First-principles data

When Hf2Al3 (space group P4/m, no. 83) is calculated with r²SCAN, the N(EF) is 0.47 per eV per atom.